Computed values

Formula; Symmetry; System; Theory; Result
Hf3Se4Te2; No. 12; -4.5% biaxial strain in the (100) plane; r2SCAN+rVV10; density of states within about 0.2 eV of the Fermi level 0.149 states/eV per atom
La2Ag2O5; C2/m; -4.5% biaxial strain in the (100) plane; r2SCAN+D4; "density of states within about 0.2 eV of the Fermi level 0.286 states/eV per atom; energy relative to the unstrained cell 44.98 meV/atom; mean in-plane stress, positive in tension -11.04 GPa"
AlGaCuZn; No. 67; -; optB88-vdW; density of states within about 0.2 eV of the Fermi level 0.336 states/eV per atom
CsCl-type RuV; -; -3% biaxial strain in the (111) plane; DFT (LDA); "density of states within about 0.2 eV of the Fermi level 1.481 states/eV per atom; mean Fermi velocity 3.293 10⁵ m/s; energy relative to the unstrained cell 34.46 meV/atom; mean in-plane stress, positive in tension -14.70 GPa"
HfCo2Si2; No. 139; +1.5% biaxial strain in the (100) plane, other dimensions held; hybrid DFT (HSE06); "density of states within about 0.2 eV of the Fermi level 0.293 states/eV per atom; energy relative to the unstrained cell 8.606 meV/atom; mean in-plane stress, positive in tension 6.922 GPa"
Hf2TiSe3Te3; P3m1; +4.5% uniaxial strain along [11-20]; rVV10; "density of states within about 0.2 eV of the Fermi level 0.285 states/eV per atom; energy relative to the unstrained cell 12.86 meV/atom; uniaxial stress, positive in tension 3.270 GPa"
Cu4SSeTe2; No. 156; +1% biaxial strain in the (10-10) plane; optB88-vdW; density of states within about 0.2 eV of the Fermi level 0.742 states/eV per atom
ZrVSb; I4/mmm; -; r2SCAN+SOC; density of states within about 0.2 eV of the Fermi level 0.566 states/eV per atom
Ag2Pt3Mg; No. 164; -; WC; density of states within about 0.2 eV of the Fermi level 0.277 states/eV per atom
GaAlY6N2; No. 225; -; DFT (PBEsol); density of states within about 0.2 eV of the Fermi level 0.380 states/eV per atom
Mg4CaGe3; No. 123; -; DFT (LDA); density of states within about 0.2 eV of the Fermi level 0.223 states/eV per atom
TiMoS3Te; P3m1; at 4 GPa; r2SCAN+D3(BJ)+SOC; "density of states within about 0.2 eV of the Fermi level 0.372 states/eV per atom; largest spin moment on one atom 0.513 μB; largest orbital moment on one atom, in size 0.027 μB"